PbSn2HgSe4 [Imma], Imma order with 62% unlike pairs / DFT-LDA (remark: doubtful: it includes the strain energy of another functional's geometry) / total energy with respect to the P2/m-ordered phase 0.746 meV per atom
Ga2SeS [P21/m] / rev-vdW-DF2 / total energy with respect to the P2/m-ordered phase 0.843 meV per atom
Cr2TaNbC4 [Imma], Imma order with 46% unlike pairs / HISS (remark: doubtful: it includes the strain energy of another functional's geometry) / total energy with respect to the P2/m-ordered phase 20.84 meV per atom
MgCdScN [R3m] / r2SCAN+rVV10 (remark: doubtful: it includes the strain energy of another functional's geometry) / total energy with respect to the P2/m-ordered phase -167.8 meV per atom
LaY2ScP4 [Imma], Imma order with 46% unlike pairs / SG4 (remark: doubtful: it includes the strain energy of another functional's geometry) / total energy with respect to the P2/m-ordered phase -0.074 meV per atom
ZrPtS4 [C2/m] / HSE06+D3 / total energy with respect to the P2/m-ordered phase -23.27 meV per atom
Ca2LaInS4 [Cmmm] / TM (remark: doubtful: it includes the strain energy of another functional's geometry) / total energy with respect to the P2/m-ordered phase -5.341 meV per atom
ordered Hf0.5Ti0.5Te2 [P-1] / r2SCAN meta-GGA (remark: doubtful: it includes the strain energy of another functional's geometry) / total energy with respect to the P2/m-ordered phase -1.531 meV per atom
Mg3Y2Lu2Co2 [C2/m], C2/m order with 42% unlike pairs / HSE06 hybrid DFT (remark: doubtful: it includes the strain energy of another functional's geometry) / total energy with respect to the P2/m-ordered phase -4.087 meV per atom
HfZrB [P21/m], P21/m order with 54% unlike pairs / optB88-vdW (remark: doubtful: it includes the strain energy of another functional's geometry) / total energy with respect to the P2/m-ordered phase 1.792 meV per atom
HfZrTiN3 [P21/m] / WC (remark: doubtful: it includes the strain energy of another functional's geometry) / total energy with respect to the P2/m-ordered phase -2.372 meV per atom